{"compound": "MgCd3B4O10", "space_group": "P1", "method": "r²SCANh", "ΔEf [eV/atom]": -2.25}
{"compound": "NaLiThN2", "space_group": "P-3m1", "method": "HSE06+D3", "ΔEf [eV/atom]": -1.05}
{"compound": "AgCuSiS3", "space_group": "P2_1", "method": "r²SCANh", "ΔEf [eV/atom]": -0.54}
{"compound": "BaPbBr4", "space_group": "Pmn21", "method": "r²SCAN+rVV10", "ΔEf [eV/atom]": -1.80}
{"compound": "silver hexachloroplatinate", "space_group": "R-3", "measured": "Ag2PtCl6 (Fm-3m): formation enthalpy = -0.607 eV/atom (single crystal, 298 K)", "method": "r²SCAN+rVV10", "ΔEf [eV/atom]": -0.72}
{"compound": "PbGe2F10", "space_group": "P-1", "method": "r²SCAN", "ΔEf [eV/atom]": -2.62}
{"compound": "La3Fe2O10", "space_group": "C2/m", "method": "PBE", "ΔEf [eV/atom]": -2.24}
{"compound": "cesium nickel fluoride", "space_group": "Pm-3m", "method": "r²SCAN+U", "ΔEf [eV/atom]": -2.57}